Simulation summary

1L-PtSe₂ on polar 1L-Ga₂S₃ (α-In₂Se₃ type), 1×1 polar layer strained to the 1×1 PtSe₂ lattice, with its polarization and tetrahedrally coordinated side toward the overlayer
functional: r²SCAN+rVV10
remark: not checked against measurements
E_VBM relative to the top-surface vacuum level, at k = Γ + 0.21(K − Γ): -5.950 eV
contribution of layer 1 from the bottom to the valence band maximum: 18 %
contribution of layer 2 from the bottom to the valence band maximum: 82 %
conduction band minimum (CBM) relative to the top-side vacuum level, at 0.44 of the way from Γ to M: -4.360 eV
layer 1 contribution to the CBM (layers counted from the bottom): 3 %
layer 2 contribution to the CBM (layers counted from the bottom): 97 %

Ru(0001) surface with a 1/4 ML p(2×2) oxygen adlayer in hcp hollow sites, Cl atom (bonded to Ti) of intact adsorbed TiCl4, surface concentration Γ = 0.99 nm⁻²
functional: r²SCAN ΔSCF on r²SCAN+rVV10 geometries
remark: its lab check passed, but had no case like this; partly dissociated, with a bond stretched by over 18%; at best metastable, as a reacted form is lower; a bond of the surface opens
binding energy of the Cl 2p3/2 photoemission line (zero at the Fermi level, calibrated using one measured line): 197.79 eV

hafnon (hafnium silicate), missing hafnium atom, charge -3, spin 1/2, about Cs symmetry, nucleus: Hf with 8 O at 1.96 to 2.36 Å, 2.35 Å from the atom with the most spin
functional: HSE06
remark: this charge is never the stable one
spin density integrated over the atom's Voronoi cell: -0.009 electrons
PAW-sphere p spin population of the atom: -0.001 electrons
d contribution to the site's PAW-sphere spin magnetisation: -0.008 electrons

indium gallium zinc oxide (space group #160), aluminum replacing zinc
functional: r²SCAN with HSE06 band edges
remark: a further charge may be stable; this method missed its lab check
highest stable charge state: 1 e
lowest stable charge state q: 0.00 e

amorphous Al₂O₃ network, reaction Al-O + CH3OH → Al-OCH3 + H-O of one molecule with one Al-O bond, state: product, site: one 1.73 Å bond selected for low TS energy, attacked Al neighbours: 4 O, leaving O neighbours: 3 Al, angles to the bond at O: 127°, 134°
functional: r²SCAN+rVV10
remark: a learned potential made the glass; other bonds change too; the attacked bond doesn't fully break
interatomic distance from the attacked Al center to the leaving-group O: 1.83 angstrom
Al–O distance (attacked atom to the molecule's O): 1.86 angstrom
separation of the migrating hydrogen from the molecule-derived oxygen: 2.33 angstrom
distance d(O–H) between the leaving and transferred atoms: 0.97 angstrom

amorphous In-Zn oxide (In:Zn = 2:1), In atom (bonded to 6 O; 3.29 Å from the defect) at interstitial H (charge -1; as H on metal; nearest metals Zn at 1.7 Å, In at 2.0 Å, Zn at 2.7 Å, In at 2.8 Å and In at 3.2 Å)
functional: r2SCAN
remark: such values missed their lab check, which had only other elements; a learned potential made the glass; usually not the lowest form at this charge
¹¹⁵In quadrupolar coupling constant C_Q: 111 MHz
quadrupolar asymmetry: 0.47

gaseous Sn(acac), name: (acetylacetonato)tin
functional: ωB97X-D3(BJ)
central atom–ligand distance d(Sn–O): 2.157 angstrom
angle O-Sn-O: 84 deg

gaseous SiMe2Br, name: bromodimethylsilicon
functional: r²SCAN-D4//ωB97X-D3(BJ)
remark: not checked against measurements
vertical IP: 7.83 eV
adiabatic ionisation energy: 6.77 eV
vertical electron affinity (VEA): 0.68 eV
adiabatic electron affinity Eea: 1.44 eV
negative-ion vertical detachment energy: 2.10 eV

freestanding (001)-oriented Hf₀.₅Zr₀.₅O₂ thin film 8 cation layers thick, cut from the ferroelectric orthorhombic Pca2_1 phase, polar along c, Hf and Zr ordered in alternate layers, positive face carrying 1 extra OH⁻ and negative face 1 extra H⁺ per 26 Å²
functional: PBEsol on r²SCAN+rVV10 geometries
remark: not checked against measurements; rough, as the bare film leaves this phase
adsorption energy ΔE_ads of H₂O on the bare slab, normalized per pair of surface charges added (negative if stabilizing): -1.429 eV

L10 HgPd, structure optimized with r2SCAN
functional: r²SCAN+SOC + Boltzmann transport with a constant mean free path
remark: not checked against measurements
relative resistivity change in a transverse magnetic field (orbital effect, averaged over three axes, B times mean free path of 100 T nm): 0.42 %
relative resistivity change in a transverse magnetic field (orbital effect, averaged over three axes, B times mean free path of 1000 T nm): 18 %
longitudinal orbital magnetoresistance Δρ/ρ at Bℓ = 100 T nm, averaged over three axes: 0.096 %
longitudinal orbital magnetoresistance Δρ/ρ at Bℓ = 1000 T nm, averaged over three axes: 2.6 %

α-cristobalite SiO2(101) with 4.9 single silanols per nm², cell's unreacted O-H bonds (4, held in place) around the step O-HfCl3* + H2O → O-HfCl2(OH)* + HCl (earlier: HfCl4 binds at O-H and loses Cl as HCl), 1.6 nm² cell
functional: PBEsol Born charges
remark: not checked against measurements; the product may have lower forms; rough, from few k-points
total infrared stretching intensity after the reaction step, polarised perpendicular to the surface: 202 km/mol

gaseous Zr(SH), name: (sulfanyl)zirconium
functional: binary-encounter-Bethe (BEB) theory on Hartree-Fock orbitals with an ωB97M-V threshold
remark: not checked against measurements; Hartree-Fock's electronic state may differ from DFT's; a ground state's spin is unsure
electron-impact TICS at 50 eV: 10.8 Å²
electron-impact TICS at 70 eV: 10.6 Å²
electron-impact TICS at 100 eV: 9.66 Å²
electron-impact TICS at 200 eV: 7.10 Å²
electron-impact TICS at 500 eV: 3.95 Å²
electron-impact TICS at 1000 eV: 2.35 Å²